initially clean Mo(100) surface with S at a coverage of 5.1 × 10¹⁴ cm⁻², recoil ejection of Mo from the surface, kick along the outward normal to the Mo atom, which has 9 Mo-Mo and 2 Mo-S bonds to the surface and lies 1.06 Å below the highest atom, 0.79 nm² cell at 0 K, one trajectory after a recoil of 7.681 eV | r2SCAN molecular dynamics | largest force drawing Mo back toward the surface: 3.66 eV/Å | height of the Mo atom above its initial position when the force peaks: 0.65 angstrom | ejection angle from the surface normal as the Mo clears the surface: 0 deg | in-plane Ek of the Mo recoil as it escapes the surface: 0.00 eV | slab kinetic energy as the Mo atom clears the surface: 0.68 eV | max. displacement in the slab as the Mo gets clear: 0.22 angstrom